Calculated properties

the intrinsic stacking fault on (111) in a random zinc-blende Ga0.75Al0.25As alloy (without segregation) was studied in PBEsol on r2SCAN geometries (remark: the same calculation in r2SCAN missed its lab check), where its fault energy equals 37.9 mJ/m².

Within PBEsol on r2SCAN geometries, the (001) antiphase boundary in Ni<sub>3</sub>Si in Pm-3m (fault vector 1/2[110]) (remark: the same calculation in r2SCAN missed its lab check) is found to have a fault energy of 627 mJ/m².

The (110) antiphase boundary in AlSb in F-43m (2×10²⁰ h⁺/cm³ in the valence band) was studied in r²SCAN (remark: not checked against measurements), where its fault energy equals 422 mJ/m².

The superlattice intrinsic stacking fault on (111) in Cu3Au in Pm-3m (with a shift of 1/3[-1-12], under 2% compressive biaxial strain in the plane) was studied in RPBE on r2SCAN geometries (remark: the same calculation in r2SCAN missed its lab check), where its fault energy equals 31.9 mJ/m².

The inversion domain boundary of the type IDB* on (10-10) in AlN in P63mc (with 10×10²⁰ free electrons per cm³) was studied in r²SCAN (remark: not checked against measurements), where its fault energy equals 237 mJ/m².

the intrinsic stacking fault on (111) in a random fcc Ag0.833Al0.167 alloy (without segregation) was studied in PBEsol on r2SCAN geometries (remark: the same calculation in r2SCAN missed its lab check), where its fault energy equals 0.0 mJ/m².

Within r²SCAN, the coherent (111) twin boundary in Rh in Fm-3m (ε<sub>∥</sub> = +2% (biaxial, in-plane, tension positive)) (remark: not checked against measurements) is found to have a fault energy of 97.2 mJ/m².

Within HSE06 on r2SCAN geometries, the antiphase boundary on (110) in BAs in F-43m (after sliding sideways from the ideal structure, with 10×10²⁰ free electrons per cm³) (remark: not checked against measurements; the cell has little or no gap) is found to have a fault energy of 251 mJ/m².

Within r²SCAN, the I2 intrinsic stacking fault on (0001) in a random hcp Ru<sub>0.917</sub>Ti<sub>0.083</sub> alloy (segregation-free) (remark: this method missed its lab check) is found to have a fault energy of 508 mJ/m².

Within LDA on r2SCAN geometries, the cubic stacking inclusion, four layers thick, on (0001) in SiC in P6<sub>3</sub>mc (both boundaries taken together) (remark: not checked against measurements) is found to have a fault energy of -49.0 mJ/m².

The coherent (111) twin boundary in GaAs in F-43m (rotation-type twin, free-carrier density 2×10²⁰ e⁻/cm³) was studied in r²SCAN (remark: not checked against measurements), where its fault energy equals 25.8 mJ/m².

Within RPBE on r2SCAN geometries, the intrinsic-type stacking fault on the (111) plane of Pt in Fm-3m (ε<sub>zz</sub> = +3% (z ∥ plane normal), enthalpy at the corresponding fixed σ<sub>zz</sub>) (remark: not checked against measurements) is found to have a fault energy of 197 mJ/m².

The embedded four-layer slab with hexagonal stacking on (111) in Cu in Fm-3m (both boundaries taken together) was studied in PBEsol on r2SCAN geometries (remark: not checked against measurements), where its fault energy equals 99.2 mJ/m².

The embedded four-layer slab with hexagonal stacking on (111) in InSb in F-43m (both boundaries taken together) was studied in HSE06 on r2SCAN geometries (remark: not checked against measurements; the cell has little or no gap), where its fault energy equals 64.3 mJ/m².

The coherent (112) twin boundary in Ta in Im-3m (after in-plane rigid-body translation from the ideal configuration) was studied in RPBE on r2SCAN geometries (remark: not checked against measurements), where its fault energy equals 239 mJ/m².

The (111) SESF in Ir<sub>3</sub>Ta in Pm-3m (displacement vector 1/3[-1-12] on each of two successive planes) was studied in r²SCAN (remark: this method missed its lab check), where its fault energy equals 71.3 mJ/m².

the intrinsic SF on (111) in random-alloy ZB Ga<sub>0.5</sub>In<sub>0.5</sub>Sb (segregation-free) was studied in PBEsol on r2SCAN geometries (remark: the same calculation in r2SCAN missed its lab check), where its fault energy equals 38.4 mJ/m².

The I<sub>1</sub> stacking fault on (0001) in GaN in P6<sub>3</sub>mc was studied in r²SCAN (remark: not checked against measurements), where its fault energy equals 25.1 mJ/m² and its fault energy before relaxation equals 25.4 mJ/m².

The intrinsic-type stacking fault on the (111) plane of BN in F-43m (ε<sub>zz</sub> = +3% (z ∥ plane normal), enthalpy at the corresponding fixed σ<sub>zz</sub>) was studied in LDA on r2SCAN geometries (remark: not checked against measurements), where its fault energy equals 91.8 mJ/m².

Within PBEsol on r2SCAN geometries, the I1 stacking fault on (0001) in InN in P63mc (under 2% tensile biaxial strain in the plane) (remark: not checked against measurements) is found to have a fault energy of 46.4 mJ/m².

Within HSE06 on r2SCAN geometries, the intrinsic SF on (111) in random-alloy ZB Ga<sub>0.5</sub>Al<sub>0.5</sub>As (segregation-free) (remark: the same calculation in r2SCAN missed its lab check) is found to have a fault energy of 32.2 mJ/m².

The twin-like I3 (T2) stacking fault on (0001) planes in Y in P6<sub>3</sub>/mmc was studied in PBEsol on r2SCAN geometries (remark: not checked against measurements), where its fault energy equals 41.3 mJ/m².

the deformation-type (intrinsic) stacking fault on (111) in a random fcc Cu<sub>0.75</sub>Pd<sub>0.25</sub> alloy (segregation-free) was studied in r²SCAN (remark: this method missed its lab check), where its fault energy equals 57.9 mJ/m².

The (112) antiphase boundary in CuPd in Pm-3m (fault vector 1/2[11-1]) was studied in RPBE on r2SCAN geometries (remark: the same calculation in r2SCAN missed its lab check), where its fault energy equals 174 mJ/m².

Within LDA on r2SCAN geometries, the coherent (111) twin boundary in CuAu in P4/mmm (remark: not checked against measurements) is found to have a fault energy of 8.0 mJ/m².

Within LDA on r2SCAN geometries, the coherent twin boundary on (10-11) in Ru in P63/mmc (remark: not checked against measurements) is found to have a fault energy of 640 mJ/m².

The (110) antiphase boundary in ZnTe in F-43m (free-electron density of 10×10²⁰ /cm³) was studied in PBEsol on r2SCAN geometries (remark: not checked against measurements), where its fault energy equals 721 mJ/m².

Within HSE06 on r2SCAN geometries, the coherent (111) twin boundary in CdTe in F-43m (rotation-type twin, biaxially compressed by 2% in the fault plane) (remark: not checked against measurements) is found to have a fault energy of 3.6 mJ/m².

Within PBEsol on r2SCAN geometries, the (0001) ESF in ZnS in P6<sub>3</sub>mc (remark: not checked against measurements) is found to have a fault energy of -20.6 mJ/m².

The intrinsic-type stacking fault on the (111) plane of GaSb in F-43m was studied in HSE06 on r2SCAN geometries, where its fault energy equals 43.8 mJ/m².

the deformation-type (intrinsic) stacking fault on (111) in a random fcc Ir<sub>0.25</sub>Rh<sub>0.75</sub> alloy (segregation-free) was studied in PBEsol on r2SCAN geometries (remark: the same calculation in r2SCAN missed its lab check), where its fault energy equals 254 mJ/m².

Within RPBE on r2SCAN geometries, the I<sub>2</sub> stacking fault on (0001) in Cd in P6<sub>3</sub>/mmc (remark: not checked against measurements) is found to have a fault energy of 24.2 mJ/m².